{"formula": "CaMnZn2", "sg": "P4/nmm", "xc": "LDA", "magnetic moment per atom [μB per atom]": 0.73}
{"formula": "cubic Ag₃Fe", "sg": "Pm3̄m", "xc": "GGA-PBEsol", "remark": "not the ground state", "magnetic moment per atom [μB per atom]": 0.74}
{"formula": "tetragonal Fe₂MoTi(110)", "sg": "P4/mmm", "case": "4.2 Å film", "xc": "GGA-PBE", "magnetic moment per atom [μB per atom]": 0.14}
{"formula": "NiCoSi₂", "case": "(110) film, about 9 Å thick ({110} on the underlying tetragonal axes), with Fe for the outermost Co", "xc": "r²SCAN", "magnetic moment per atom [μB per atom]": 0.33}
{"formula": "marcasite-type CrSb₂(001)", "case": "6.3 Å film", "xc": "GGA-PBE", "magnetic moment per atom [μB per atom]": 1.11}
{"formula": "MnPBr", "sg": "Pca21", "case": "(100) surface, 11.7 Å film", "xc": "GGA-PBE", "remark": "not the ground state", "magnetic moment per atom [μB per atom]": 0.83}
{"formula": "Heusler Co₂MnSi(110)", "sg": "Fm3̄m", "case": "7.9 Å film", "xc": "r2SCAN+rVV10", "magnetic moment per atom [μB per atom]": 1.30}
{"formula": "trigonal NiMgKO₆I", "sg": "P312", "xc": "GGA-PBEsol", "magnetic moment per atom [μB per atom]": 0.20}